DFT results

[DFT-PBEsol] Z phase (TaCrN), under biaxial strain of +1.5% in the (001) plane: DOS within ~0.2 eV of E_F = 0.386 states/eV per atom, strain energy = 11.70 meV per atom, average of the two in-plane principal stresses (tension taken as positive) = 10.91 GPa
[HSE06+D3(BJ)] Al4Se3S3 [Cm]: compression modulus = 50 GPa
[DFT-HSE06] HfNbInAl [P4mm]: DOS within ~0.2 eV of E_F = 0.347 states/eV per atom, average v_F = 5.076 10⁵ m/s, polycrystalline shear modulus in the Voigt-Reuss-Hill approximation = 68.83 GPa, VRH Young's modulus = 174.8 GPa, elastic constant C11 = 254.3 GPa, elastic constant C12 = 57.43 GPa
[DFT-r2SCAN] AuAlS2 [C2/c], under biaxial strain of +1.5% in the (001) plane: ε_s = 12.3
[PET-OMat-S (machine-learned potential)] TiRhZn [P4mm]: volume = 14.9 Å³/atom
[DFT-PBEsol] RuCuAl [Cmcm]: volume = 13.0 Å³/atom
[MACE-MPA-0 (machine-learned potential)] AgMg4Zn [Cmmm]: formation energy per atom = -0.10 eV atom⁻¹
[MS-PBEl] NaLiCdTiO4 [I-4]: formation energy per atom = -2.11 eV atom⁻¹
[DFT-r2SCAN] InGeAlTe3 [P3m1]: room-temperature resistivity = 103.9 μΩ-cm
[DFT-HSE06] FrFeF6 [R-3m]: ρ_calc = 4.247 g/cm^3, average nearest-neighbor distance ⟨d_NN⟩ = 1.932 angstrom, a-axis lattice constant = 8.060 angstrom, average of the 6 shortest interatomic distances from the Fe site = 1.743 angstrom
[r²SCAN+D3(BJ)-ATM] Ca2NbN3 [C2/c] (remark: without LO-TO splitting): highest Γ-point phonon frequency = 764 cm^-1
[MGGAC] H2InBr5 [P1]: electron band mass = 0.87 m_0
[DFT-HSE06] Lu2OSeF2 [R-3m]: computed E_gap = 3.82 eV
[DFT-HSE06] CsIrS2 [P-3m1]: volume = 22.5 Å³/atom
[rev-vdW-DF2] Cs4Sn4BrCl11 [Pm]: formation energy per atom = -1.65 eV atom⁻¹
[HISS] Rh3NiGa2 [P-3m1]: shear sound speed (polycrystalline) = 3.187 km s⁻¹, Debye temperature derived from elastic moduli = 448.5 K